Simulation summary

| crystal | space group | functional | bulk modulus [GPa] |
|---|---|---|---|
| copper cobalt oxide (CuCo3O7) | #2 | DFT (r2SCAN) | 223 |
| AlCr6Rh3O24 | R3 | r²SCAN+U | 35 |
| CuHO5VZn | #19 | DFT (r2SCAN) | 53 |
| Ba3LaZr2Ti2N8 | C2/m | r²SCAN+rVV10 | 125 |
| nickel tantalum oxide (NiTa2O6) | #150 | r²SCAN+U | 200 |
| hafnium tin oxide (Hf2SnO6) | #14 | DFT (r2SCAN) | 203 |
| lithium tin sulfide (Li3Sn3S8) | #166 | r²SCAN+rVV10 | 46 |
| Heusler LiAg2Sn | Fm-3m | DFT (r2SCAN) | 69 |
| GeSi4Sn | #10 | DFT (r2SCAN) | 78 |
| Al15Si3P11 | Pmm2 | DFT (r2SCAN) | 85 |
| titanium copper germanide (TiCuGe) | #62 | r²SCAN+rVV10 | 153 |
| Al2As2Ga10Se13Zn | #8 | r²SCAN+rVV10 | 39 |
| Cr3F10HLi13Mn2Si10 | #123 | DFT (r2SCAN) | 102 |
| Cu-Be compound CuBe4 | #11 | DFT (r2SCAN) | 137 |
| CrTi2V2O8 | P1 | r²SCAN+U | 212 |
| AlGdO6Te | #163 | DFT (r2SCAN) | 162 |
| lithium platinum germanide (Li3Pt4Ge) | #229 | DFT (r2SCAN) | 154 |
| Ba7Ca2Mn5O20 | R-3m | r²SCAN+U | 102 |
| PaNb3O6 | R-3 | DFT (r2SCAN) | 125 |
| calcium yttrium silicide (Ca2YSi5) | #38 | r²SCAN+rVV10 | 64 |
| titanium tantalum oxide (TiTa2O3) | #123 | r²SCAN+U | 265 |
| C9Si7 | #156 | r²SCAN+rVV10 | 241 |
| Na3V5O12 | Ia-3d | r²SCAN+U | 92 |
| BLiS4Si | #82 | DFT (r2SCAN) | 49 |
| Mg2Zn2Te3I2 | I-4m2 | r²SCAN+rVV10 | 24 |
| Sc-Rh-Ga compound ScRh2Ga9 | #87 | DFT (r2SCAN) | 93 |
| WFeSn | F-43m | DFT (r2SCAN) | 203 |
| barium copper tin oxide (BaCu3Sn4O12) | #204 | r²SCAN+U | 194 |
| ruthenium beryllium silicide (RuBe2Si) | #123 | DFT (PBEsol) | 184 |
| GeO4W | #198 | r²SCAN+U | 13 |
| Li-Pd compound Li3Pd | #225 | DFT (r2SCAN) | 38 |
| manganese vanadium nitride (MnV2N3) | #63 | DFT (r2SCAN) | 281 |